DFT results

Crystal  Space group  Case  Method  a-axis length [Å]  Unit-cell parameter c [Å]  Calculated density [g/cm3]  Mean NN distance [Å]  Smallest first-neighbour distance of manganese [Å]  Maximum distance from Mn to its first-shell neighbors [Å]
trigonal Co3 Ga2 Mn1  P-3m1, no. 164  at 6 GPa  r²SCAN  3.987  9.793  9.143  2.412  2.429  2.493